Simulation summary

Task: estimate the r²SCAN result for the complex formed by a boron atom occupying a gallium lattice site and an oxygen atom occupying an arsenic lattice site (B$_{Ga}$–O$_{As}$) in zinc blende gallium arsenide (charge state -1).
Answer: Bader charge of As (mean over 2 atoms 3.9 Å from the defect's centre) -0.64 e, Bader charge of As (one atom 4.4 Å from the defect's centre) -0.67 e, Bader charge of As (one atom 4.6 Å from the defect's centre) -0.68 e, Bader charge of As (mean over 2 atoms 4.7 Å from the defect's centre) -0.68 e, Bader charge of Ga (mean over 2 atoms 4.7 Å from the defect's centre) 0.64 e and Bader charge of Ga (one atom 5.4 Å from the defect's centre) 0.65 e